## 1.56 at.% Ga-substituted Ge (Fd-3m, impurity density 6.8×10²⁰ cm⁻³), regularly spaced neutral dopants, constrained to the pristine r2SCAN cell, no SO coupling, CBM assigned to the L point
r2SCAN results
remark: the same calculation in HSE06 missed its lab check
blue shift of the absorption edge of the undoped host at the same hole concentration in jellium: 0.644 eV
m*h,opt of the undoped host at matched carrier density with jellium compensation: 0.288 m0
unscreened plasma frequency ħω_p (undoped host, same hole density, compensating jellium): 1.81 eV

## crystalline InGaZnO4 (R3m) containing 7.7×10²⁰ cm⁻³ of substitutional Hf on 6.25% of the In positions, crystal with Ga and Zn in separate layers, periodic array of neutral dopants, at the undoped r2SCAN lattice, site symmetry 3m, no spin-orbit coupling
TASK on r²SCAN geometries results
remark: the same calculation in HSE06 missed its lab check; another form is close in energy, and other methods may prefer it
Burstein–Moss shift ΔEBM (undoped host, rigid bands, same electron concentration): 0.922 eV
m*e,opt of the undoped host in the RBA at matched carrier density: 0.402 m0
unscreened plasma energy of the undoped host in the rigid-band approximation at the same electron concentration: 1.62 eV

## GaAs (F-43m) with C on 3.12% of the As sites (6.9×10²⁰ cm⁻³), periodic array of neutral dopants, at the undoped r2SCAN lattice, no spin-orbit coupling
HSE06 on r²SCAN geometries results
remark: this method missed its lab check
Moss–Burstein shift from rigid-band doping of the pure host to the same hole concentration: 0.437 eV
optical effective mass of the undoped host at the same hole concentration in the rigid-band approximation: 0.403 m0
rigid-band unscreened plasma energy of the pristine host at equal hole density: 1.53 eV

## 2H-MoTe2 (P63/mmc) with Ta on 3.12% of the Mo sites (4.1×10²⁰ cm⁻³), bulk layered crystal, periodic array of neutral dopants, at the undoped r2SCAN+rVV10 lattice, no spin-orbit coupling
TASK on r²SCAN+rVV10 geometries results
remark: the same calculation in HSE06 missed its lab check; the sampled k-points may miss some valleys
doping-induced increase in optical bandgap: 0.025 eV

## GaN:Mg (P6_3mc, N_Mg = 6.1×10²⁰ cm⁻³, substitutional on 1.39% of the Ga sublattice), periodic charge-neutral doping, pristine r2SCAN lattice constants, SOC not included
LAK on r²SCAN geometries results
remark: the same calculation in HSE06 missed its lab check
Moss–Burstein shift from rigid-band doping of the pure host to the same hole concentration: 0.170 eV
optical effective mass of the undoped host at the same hole concentration in the rigid-band approximation: 1.49 m0
rigid-band unscreened plasma energy of the pristine host at equal hole density: 0.751 eV

## Ge (Fd-3m) with Bi on 1.56% of the Ge sites (6.8×10²⁰ cm⁻³), periodic array of neutral dopants, at the undoped r2SCAN lattice, no spin-orbit coupling, conduction band edge taken at L
LAK on r²SCAN geometries results
remark: the same calculation in HSE06 missed its lab check
Burstein–Moss shift ΔEBM (undoped host, rigid bands, same electron concentration): 0.370 eV
m*e,opt of the undoped host in the RBA at matched carrier density: 0.180 m0
unscreened plasma energy of the undoped host in the rigid-band approximation at the same electron concentration: 2.29 eV

## InGaZnO4 (R3m) with Al on 6.25% of the Zn sites (7.7×10²⁰ cm⁻³), crystal with Ga and Zn in separate layers, periodic array of neutral dopants, at the undoped r2SCAN lattice, no spin-orbit coupling
r2SCAN results
remark: the same calculation in HSE06 missed its lab check
Burstein–Moss shift ΔEBM (undoped host, rigid bands, same electron concentration): 1.005 eV
m*e,opt of the undoped host in the RBA at matched carrier density: 0.391 m0
unscreened plasma energy of the undoped host in the rigid-band approximation at the same electron concentration: 1.64 eV

## ZnO:H (P63mc, [H] = 1.2×10²¹ cm⁻³, 2.78% of O sites), ordered neutral dopants, r2SCAN lattice parameters of the pristine host, site symmetry 3m, spin-orbit coupling neglected
LAK on r²SCAN geometries results
remark: the same calculation in HSE06 missed its lab check; another form is close in energy, and other methods may prefer it
Burstein–Moss shift ΔEBM (undoped host, rigid bands, same electron concentration): 1.319 eV
m*e,opt of the undoped host in the RBA at matched carrier density: 0.469 m0
unscreened plasma energy of the undoped host in the rigid-band approximation at the same electron concentration: 1.86 eV

## In2O3 (Ia-3) with Sn on 1.56% of the In sites (4.8×10²⁰ cm⁻³), periodic array of neutral dopants, site beside 6 O, at the undoped r2SCAN lattice, site symmetry -3, no spin-orbit coupling
r2SCAN results
remark: the same calculation in HSE06 missed its lab check; another form is close in energy, and other methods may prefer it
Burstein–Moss shift ΔEBM (undoped host, rigid bands, same electron concentration): 0.854 eV
m*e,opt of the undoped host in the RBA at matched carrier density: 0.329 m0
unscreened plasma energy of the undoped host in the rigid-band approximation at the same electron concentration: 1.41 eV

## InP (space group F-43m) doped with Te to 1.2×10²¹ cm⁻³ (6.25% substitution of P), regular array of uncharged dopant atoms, r2SCAN+rVV10-optimized cell of the undoped host, spin-orbit effects omitted
TASK on r²SCAN geometries results
remark: the same calculation in HSE06 missed its lab check
Burstein–Moss shift ΔEBM (undoped host, rigid bands, same electron concentration): 0.973 eV
m*e,opt of the undoped host in the RBA at matched carrier density: 0.311 m0
unscreened plasma energy of the undoped host in the rigid-band approximation at the same electron concentration: 2.33 eV